Task: estimate the GGA-PBE result for Co3NiFe4 (space group Im-3m).
Answer: a-axis length 5.691 Å

Q: What does LDA give for As substituting for Se (site 1 of 2) in Cd3Se2Te (space group P3m1) (1 in 18)?
A: The substitution energy is 1.6 eV.